Computed values

Formula  Space group  Case  Functional  Remark  Result
amorphous SiO2 bearing 4.1 OH groups per square nanometer  -  Cl atom (in Cl2Mo; bonded to Mo; Cl-Mo 2.24 Å) of the adsorbed product of the step O-H* + (O)2MoCl3* → (O)3MoCl2* + HCl (earlier: MoCl5 binds at O-H and loses Cl as HCl, then the grafted group loses Cl as HCl to another O-H), adsorbate coverage of 0.69 per nm²  HSE06 ΔSCF on r2SCAN+rVV10 geometries  its lab check passed, but had no case like this; one small patch, and a learned potential made the glass; the surface is metastable, as it has a lower form; the product may have lower forms  Cl 2p3/2 BE (vs. E_vac of the adsorbate-free surface, one-point calibration to experiment) 205.50 eV
β-Si3N4(0001) (NH2: 6.0 nm⁻², NH: 6.0 nm⁻²)  -  band of the Si-N stretch of NH2 bonded to Hf and Si (one mode per cell) at the reacting site after the step N-Hf(NH2)(NEtMe)2* + NH3 → N-Hf(NH2)2(NEtMe)* + HNEtMe (earlier: Hf(NEtMe)4 binds at N-H and loses NEtMe as HNEtMe, then NH3 replaces the grafted group's NEtMe with NH2, releasing HNEtMe), A_cell = 1.5 nm²  PBEsol  not checked against measurements; the product may have lower forms  IR intensity per cell with the field normal to the surface 34 km/mol
amorphous InGaZnO4 of low density (4.75 g/cm³)  -  H atom (neighbours Zn at 1.75 Å (which has 3 O), Zn at 1.76 Å (3 O), In at 2.33 Å (6 O); nearest O at 2.69 and 2.70 Å) at an O vacancy holding one H (charge 0; as H on metal; the missing O was bonded to 1 In and 3 Zn; nearest metals Zn at 1.8 Å, Zn at 1.9 Å, In at 2.1 Å, Zn at 2.3 Å and Zn at 3.4 Å)  HSE06 on r2SCAN geometries  a learned potential made the glass; this form is never the stable one in HSE06  l = 0 component of the spin population in the atom's PAW augmentation sphere 0.002 electrons
single Pb adatom on one-layer WSe2  -  -  r2SCAN+rVV10  -  shortest distance to an Se atom at the most stable adsorption site 2.80 Å; height above the topmost atom of the clean surface at the most stable adsorption site 2.75 Å; Bader charge at the most stable site 0.17 e; absolute Hirshfeld spin moment of the adatom at its most stable site 1.49 Bohr magnetons
GaN  -  F_N–Mn_Ga center, charge +1, spin 5/2, about Cs symmetry, nucleus: Ga with 4 N at 1.90 to 1.97 Å, 3.2 Å from the atom with the most spin, mean of 2 alike  HSE06  the isotropic part lacks core polarization  principal value of A(⁶⁹Ga) closest to zero 9.77 MHz; ⁶⁹Ga principal hyperfine coupling constant (second largest in magnitude) 10.5 MHz; principal value of A(⁶⁹Ga) with the greatest magnitude 12.3 MHz
indium zinc oxide (amorphous, 5 In per 1 Zn)  -  O atom (bonded to 4 In; 3.84 Å from the defect) at an O vacancy holding two H (charge 0; as two H on metals; the missing O was bonded to 3 In; nearest metals In at 2.0 Å, In at 2.3 Å, In at 2.5 Å, Zn at 2.9 Å and In at 3.4 Å)  HSE06 on r2SCAN geometries  such values missed their lab check; a learned potential made the glass  ¹⁷O NMR quadrupolar coupling parameter C_Q 2.58 MHz
In-Ga-Zn oxide (amorphous, 1:2:1 metal atomic ratio)  -  In atom (with a share of the trapped electrons; neighbours O at 2.04, 2.17 and 2.20 Å; nearest metal Ga at 2.85 Å; 1.79 Å from the defect) at an O vacancy (charge 0; the missing O was bonded to 1 In, 1 Ga and 1 Zn; nearest metals Ga at 1.7 Å, In at 1.8 Å, Zn at 1.9 Å, Ga at 3.7 Å and In at 4.0 Å)  r2SCAN  not checked against measurements; a learned potential made the glass; with the core hole its sign may differ  In 1s XPS binding energy shift (initial-state approximation) referenced to the mean of all In sites in the defect-free film 0.40 eV; initial-state contribution to the In 1s binding energy shift, referenced to the same atom with no defect present 0.32 eV
ZrC  Fm-3m  F bound to the Zr vacancy  r2SCAN+rVV10 on rescaled r2SCAN geometries  not checked against measurements; the lone vacancy reconstructs, with host C displaced off the lattice sites  log10 of the vacancy concentration per host atom required to trap 50% of the F at 100 °C -62.3; log10 of the vacancy concentration per host atom required to trap 50% of the F at 400 °C -34.2; log10 of the vacancy concentration per host atom required to trap 50% of the F at 800 °C -21.2
GaP  -  Sn_P defect, charge +1, spin 1, about C3v symmetry, nucleus: P with 4 Ga at 2.34 to 2.36 Å, 3.9 Å from the atom with the most spin, mean of 3 alike  r2SCAN on HSE06 geometries  the ground state is unsure; the isotropic part lacks core polarization  isotropic component of the phosphorus-31 hyperfine tensor 6.13 MHz; ³¹P dipolar HFC A_dip (A∥ = A_iso + 2A_dip) 3.62 MHz
HF + In(OH)2(NHInF2(H2O))(H2O) = In(OH)2(NH2)(H2O) + InF3(H2O) (aqueous, left to right)  -  solutes in molecular (undissociated) form, 1 M in pure water, implicit solvation only  ωB97M-V/SMD//B3LYP-D4  checked against only a few measurements; the continuum hydrates HF too weakly  change in Gibbs energy on reaction at 25 °C -22.2 kJ/mol; electronic reaction energy -3.7 kJ/mol
TiN(111) with a full monolayer of NH in the next-layer N positions  -  reaction N-H* + MgCp2 → N-Mg(C5H5)* + CpH (first ligand exchange), lateral cell area of 0.93 nm²  rev-vdW-DF2//r2SCAN+rVV10  not checked against measurements  reactant adsorption energy (negative if bound) -0.46 eV; net reaction energy including product desorption, from separated reactants to separated products -0.68 eV; pre-desorption reaction energy, from separated reactants to adsorbed products -1.08 eV; desorption energy of the volatile product 0.41 eV
oxygen vacancy near the Si4O5N2/Si(001) interface  -  0.8 Å into the amorphous Si4O5N2 from interface 1, total charge 0, reaction: among the atoms of Si-Si + HF, a step that breaks F-H and forms Si-F and Si-H  RPBE  one path at one site in one model; an end point may not be fully relaxed; may include a change elsewhere in the stack; the path dips below its end; the products have a lower arrangement; not checked against measurements  ΔE = E_final − E_initial -2.78 eV
the Si vacancy on Si-terminated ThSi2-type LaSi2(101)  -  top atoms shifted to the lowest form found in the cut's own cell  PBEsol + transition-state theory with r2SCAN vibrations  the same calculation in r2SCAN missed its lab check on pure metals' adatoms; a lower path may exist; this form of the face wouldn't be stable in equilibrium  log10 of the defect diffusivity perpendicular to [010] in cm²/s at 300 °C -15.8; log10 surface mass diffusivity δD [cm³/s], stoichiometric crystal, across [010], 100 °C -35.3; log10 surface mass diffusivity δD [cm³/s], stoichiometric crystal, across [010], 300 °C -26.4; log10 surface mass diffusivity δD [cm³/s], stoichiometric crystal, across [010], 400 °C -24.0
NbN  Fm-3m  in uniaxial strain normal to (110), lateral lattice held  r2SCAN  in r2SCAN the structure is unstable, or nearly so, even before it's strained  small-strain longitudinal modulus 481 GPa
MoO2Cl adsorbed on the Si-terminated Mo3Si(110) surface pre-covered by 11.8 O nm⁻²  -  lateral cell area: 1.35 nm²  RPBE//rev-vdW-DF2  the same calculation in rev-vdW-DF2 missed its lab check on clean surfaces; the surface itself rearranges; the layer rearranges into a higher form than its reference, and a lower one may exist; the layer has a lower arrangement that the search missed  adsorption energy ΔE_ads (exothermic negative) -1.91 eV
the reaction Al(C2H5)(dmap)* → Al(C2H5)* + dmap* on Al/Cu-terminated η2-CuAl(001) (axes b < c < a)  -  dmap: 1-dimethylamino-2-propoxide  harmonic transition-state theory on optB88-vdW//rev-vdW-DF2  the same calculation in rev-vdW-DF2 missed its lab check on barriers; DFT didn't follow the whole path  lg(k_fwd/s⁻¹) at 200 °C 3.0; lg(k_fwd/s⁻¹) at 300 °C 4.7; lg(k_fwd/s⁻¹) at 400 °C 6.0; log10 of the reverse reaction rate per site in s⁻¹ at unit coverages and 300 °C 6.8